Calculations on an O atom (bonded to 1 In, 1 Ga and 2 Zn; 3.35 Å from the defect) at an O vacancy holding one H (charge -1; as H on metal; the missing O was bonded to 1 In, 1 Ga and 1 Zn; nearest metals Ga at 1.8 Å, Zn at 2.1 Å, In at 2.6 Å, Zn at 2.7 Å and Zn at 3.3 Å) in am-InGaZnO4 with LAK on r2SCAN geometries (remark: such values missed their lab check; a learned potential made the glass; it may ionize in a larger cell; metals trap two of the electrons, and in HSE06 such forms are almost never as stable as charge +1; includes a lasting rearrangement of the glass) yield a ¹⁷O quadrupolar coupling constant C_Q of 2.05 MHz.